triclinic Sb2TaVO8 [P-1, triclinic] by PBE+U => largest atomic spin magnetic moment 0.000 Bohr magnetons